Simulation summary

Crystal  Space group  Case  Functional  Remark  Result  observed
monoclinic gallium oxide  -  Ni_{Ga} center, 4i site, CN = 6 (O), mean d = 2.00 Å  DD-RSH-CAM  this method missed its lab check  most positive thermodynamically stable charge state 1 e; lower end of the stable charge-state range -1 e  -
m-hafnium oxide  -  B_{Hf} center, charge 0, spin 1/2, about C1 symmetry, nucleus: O with 3 Hf at 2.08 to 2.19 Å and 1 O at 2.19 Å, 2.19 Å from the atom with the most spin  PBEsol on HSE06 geometries  -  isotropic hyperfine parameter a for ¹⁷O -39.6 MHz; uniaxial hyperfine constant b of the oxygen-17 nucleus (A∥ = a + 2b) -48.5 MHz; C_Q(¹⁷O) -5.19 MHz; atomic spin population (Voronoi partitioning) 0.314 electrons  -
low-density non-crystalline InGaZnO4 (mass density 4.75 g/cm³)  -  Zn atom (with a share of the trapped electrons; neighbours O at 1.99, 2.00 and 2.04 Å; nearest metal Zn at 2.35 Å; 2.98 Å from the defect) at an O vacancy holding one H (charge -1; as H on metal; the missing O was bonded to 1 In, 2 Ga and 1 Zn; nearest metals Ga at 1.9 Å, Ga at 2.2 Å, In at 2.3 Å, Ga at 2.9 Å and Zn at 3.0 Å)  LAK on r2SCAN geometries  such values missed their lab check; a learned potential made the glass; metals trap two of the electrons, and in HSE06 such forms are almost never as stable as charge +1  ⁶⁷Zn quadrupole coupling C_Q (eQV_zz/h) 13.9 MHz; η (EFG) 0.84  -
the gas-phase dissociation ZnEt2(PMe3)⁺ → ZnEt2 + PMe3⁺  -  -  ωB97M-V//ωB97X-D3(BJ)  not checked against measurements  0 K dissociation energy 1.38 eV  -
SiH2F2 on the Si-terminated (10-12) surface of TaSi2  -  -  detailed balance with unit sticking on optB88-vdW//rev-vdW-DF2  the same calculation in rev-vdW-DF2 missed its lab check on binding energies  log10 k_des (s⁻¹) at 200 °C 10.3; log10 k_des (s⁻¹) at 300 °C 11.4; log10 k_des (s⁻¹) at 400 °C 12.2  -
[Cu(C3H4N2)2(H2O)4]²⁺ dissolved in water  -  octahedral, doublet, ligand bound by 2 ring N, protonated at ring N ×2; ligand, in any protonation state: pyrazole  ωB97M-V/SMD//B3LYP-D4 with no outer waters  -  E_HOMO -9.930 eV; lowest unoccupied molecular orbital (LUMO) energy (state may be diffuse) -0.798 eV; continuum solvation free energy ΔG_solv -774.0 kJ mol⁻¹; total dipole moment (COM origin) 12.52 D  -
3C-silicon carbide  F-43m  Fe_{C} center, off-site Fe (Fe_i-vacancy-like), q = +1, spin moment 1 μ_B per defect, n_def = 1×10²⁰ cm⁻³, carrier scattering not included  r2SCAN + T-matrix and Boltzmann transport  this method missed its lab check on dopants that give free carriers; leaves out scattering by the defect's spin or reorientation  mean phonon-defect scattering rate at 2 THz (mass perturbation only) 0.18 ns⁻¹; mean phonon-defect scattering rate at 3 THz (mass perturbation only) 1.1 ns⁻¹; mean phonon-defect scattering rate at 4 THz (mass perturbation only) 4.6 ns⁻¹; mean phonon-defect scattering rate at 6 THz (mass perturbation only) 60 ns⁻¹; mean phonon-defect scattering rate at 8 THz (mass perturbation only) 120 ns⁻¹; mean phonon-defect scattering rate at 12 THz (mass perturbation only) 46 ns⁻¹  -
copper dialuminide  I4/mcm  He bound to the Al vacancy  RPBE on rescaled r2SCAN geometries  not checked against measurements  log10 of the vacancy-to-host-atom ratio at which half of the helium is trapped at 100 °C -18.1; log10 of the vacancy-to-host-atom ratio at which half of the helium is trapped at 400 °C -10.3; log10 of the vacancy-to-host-atom ratio at which half of the helium is trapped at 800 °C -6.7  -
titanium disilicide  Cmcm  Co_{Si} center, Si (4c), 1NN: Si, 2.51 Å  PBEsol + defect scattering theory  not checked against measurements  Δρ_0,avg/c in the dilute limit 75.8 μΩ cm per at.%  -
gaseous tris(diethylamido)gallium (Ga(NEt2)3)  -  Ga atom (bonded to 3 N), isolated-molecule calculation  HSE06 ΔSCF on r2SCAN+rVV10 geometries  its lab check passed, but lacked some of these elements  Ga 2p3/2 XPS chemical shift vs. Ga bonded to 3 C in gas-phase TMGa -0.65 eV  -
AlCl3 adsorbed on bare Pt(111)  -  coverage 0.94 per nm², intact  r2SCAN+rVV10  this method missed its lab check  adsorption energy using one-half the total energy of free Al2Cl6 as the zero -1.40 eV  -
clean Ru(0001)  -  (2,4-dimethylpentadienyl)(ethylcyclopentadienyl)ruthenium adsorbed on a full inhibitor layer of aniline (bound by aniline → C6H6N* + ½ H2; 1.9 per nm²), less one molecule per cell,, cell footprint 1.57 nm²  optB88-vdW//r2SCAN+rVV10  not checked against measurements  molecular E_ads, negative for exothermic adsorption -1.13 eV  -
the reaction Ni(PF3)* → Ni* + PF3* on Al/Ni-terminated NiAl(110)  -  -  r2SCAN+rVV10//rev-vdW-DF2  the same calculation in rev-vdW-DF2 missed its lab check; an earlier saddle may be higher; the saddle is mainly another motion than the bond's breaking  activation energy from the adsorbed reactant 0.71 eV  -
amorphous In-Ga oxide (In:Ga = 1:5)  -  O atom (bonded to 3 Ga; 2.92 Å from the defect) at interstitial H (charge -1; as H on metal; nearest metals Ga at 1.7 Å, In at 2.0 Å, Ga at 3.1 Å, Ga at 3.2 Å and Ga at 3.2 Å)  r2SCAN  such values missed their lab check; a learned potential made the glass; usually not the lowest form at this charge; includes a lasting rearrangement of the glass  C_Q(¹⁷O) 4.66 MHz; η (EFG) 0.73  -
Cu2O(100) slab with 5.6 bridge-bonded OH per nm² (native Cu oxide model)  -  reaction O-[C4H12NSi]* + Ru(EtCp)2 → O-Ru(EtCp)* + [C4H12NSi]EtCp (Ru(EtCp)2 = bis(ethylcyclopentadienyl)ruthenium) at a full inhibitor layer of bis(dimethylamino)dimethylsilane (bound by SiMe2(NMe2)2 + H* → SiC4H12N* + C2H7N; 1.4 per nm²), less one molecule per cell,, cell footprint 1.43 nm²  r2SCAN+rVV10  not checked against measurements; from a constrained structure, not a true saddle  E_TS relative to the separated reactants 3.45 eV; ΔE‡ (from the adsorbed state) 4.73 eV  -
titanium nitride  Fm-3m  (1 5 3) face, unreconstructed, vicinal to N-ended (111), lowest-energy edge termination in PBEsol at midway chemical potentials, whose least coordinated atom is N with 3 neighbours, with 1 fewer N atom per period than the crystal and its terraces would have  r2SCAN+rVV10 on rescaled PBEsol geometries  not checked against measurements  vacuum work function 3.81 eV  TiN (Fm-3m): work function 3.75 eV